DFT results

compound & space group & functional & result \\
\hline
Mg6Zn3HgS2Te8 & Cm & GGA-PBEsol & average distance from Zn to its 4 nearest neighbors 2.606 Å; average distance from Hg to its 4 nearest neighbors 2.722 Å \\
ZnMg3Cd2S6 & Pm & GGA-PBEsol & average distance from Zn to its 4 nearest neighbors 2.366 Å; average distance from Mg to its 4 nearest neighbors 2.448 Å \\
CdZn3Hg2Mg2S8 & Pm & HSE & average distance from Zn to its 4 nearest neighbors 2.392 Å; average distance from Cd to its 4 nearest neighbors 2.535 Å \\
ZnMg3C4N8 & C2 & HSE & average distance from Zn to its 4 nearest neighbors 2.031 Å; average distance from Mg to its 4 nearest neighbors 2.061 Å \\
Zn3MgCd2O6 & Cm & GGA-PBEsol & average distance from Zn to its 4 nearest neighbors 1.984 Å; average distance from Mg to its 4 nearest neighbors 1.978 Å \\
Hg2Cd3ZnS6 & P1 & HSE & average distance from Zn to its 4 nearest neighbors 2.368 Å \\
Hg2ZnCdSTe3 & Amm2 & GGA-PBEsol & average distance from Zn to its 4 nearest neighbors 2.619 Å \\
CdZnAg4Ge2Se6Te2 & Pm & r²SCAN & average distance from Zn to its 4 nearest neighbors 2.554 Å; average distance from Cd to its 4 nearest neighbors 2.709 Å \\
ZnMgS2 & Cm & GGA-PBEsol & average distance from Zn to its 4 nearest neighbors 2.335 Å \\
Cd2ZnAu6Mg3Ba3 & C2 & r²SCAN & average distance from Zn to its 4 nearest neighbors 2.764 Å; average distance from Cd to its 4 nearest neighbors 2.818 Å \\